Simulation summary

Within PBEsol on HSE06 geometries, a pair made of substitutional Zn on the Al site and substitutional Zn on the Al site in α-aluminum(III) oxide (charge +1, spin 3/2, about C1 symmetry, nucleus: O with 3 Al at 1.89 to 1.98 Å and 1 Zn at 2.09 Å, 2.57 Å from the atom with the most spin) (remark: the ground state is unsure) is found to have a ¹⁷O A_iso of -6.43 MHz, an anisotropic part b of the ¹⁷O hyperfine interaction (A∥ = a_iso + 2b) of -12.5 MHz, a ¹⁷O quadrupole coupling constant of -3.88 MHz and a N↑ − N↓ in the atom's Voronoi cell of 0.239 electrons. Within DD-PBE0 on HSE06 geometries, a pair made of substitutional N on the O site and substitutional F on the O site in ferroelectric orthorhombic hafnium(IV) oxide (charge +1, spin 1/2, on the O site with 3 Hf at a mean 2.10 Å and the O site with 3 Hf at a mean 2.10 Å, about C1 symmetry, nucleus: O with 3 Hf at 2.03 to 2.15 Å, 2.81 Å from the atom with the most spin) (remark: the electron may be partly the host's own) is found to have a ¹⁷O A_iso of -9.13 MHz, an anisotropic part b of the ¹⁷O hyperfine interaction (A∥ = a_iso + 2b) of -4.00 MHz, a ¹⁷O quadrupole coupling constant of 1.88 MHz and a N↑ − N↓ in the atom's Voronoi cell of 0.022 electrons. A pair made of substitutional Hf on the Si site and substitutional Hf on the Si site in α-quartz silicon(IV) oxide (charge -1, spin 1/2, about C1 symmetry, nucleus: O with 2 Si at 1.61 to 1.62 Å, 3.57 Å from the atom with the most spin) was studied in HSE06 hybrid DFT, where its ¹⁷O A_iso equals -16.6 MHz, its anisotropic part b of the ¹⁷O hyperfine interaction (A∥ = a_iso + 2b) equals -1.21 MHz, its ¹⁷O quadrupole coupling constant equals -5.25 MHz, its asymmetry parameter η equals 0.26, its N↑ − N↓ in the atom's Voronoi cell equals 0.032 electrons and its s-orbital spin population in the atom's PAW sphere equals 0.002 electrons. Ga on Zr's site next to interstitial F in monoclinic ZrO2 (space group P21/c) (charge -1, spin 1/2, about C1 symmetry, nucleus: O with 3 Zr at 2.06 to 2.14 Å, 2.49 Å from the atom with the most spin) was studied in PBEsol on HSE06 geometries (remark: this charge is never the stable one), where its ¹⁷O A_iso equals -5.02 MHz, its anisotropic part b of the ¹⁷O hyperfine interaction (A∥ = a_iso + 2b) equals -8.38 MHz, its ¹⁷O quadrupole coupling constant equals -0.75 MHz and its N↑ − N↓ in the atom's Voronoi cell equals 0.051 electrons.